Computed values

formula, symmetry, case, theory, remark, ionization potential (IP) [eV]
ordered K0.5Na0.5GeAs, "P3m1, no. 156", "(11-20) surface, 3.8 Å film", HSE03, -, 3.43
Y2HfO5, Cmcm, "(001) surface, 5.4 Å film", r²SCAN, -, 4.15
AgI2Rb, "I-4m2, no. 119", "(100) surface, 6.7 Å film", HSE06, doubtful: the cell's symmetry or starting geometry may have kept it from a lower structure, 5.14
cadmium(II) iodide, -, 2D slab, r2SCAN+D4, -, 6.70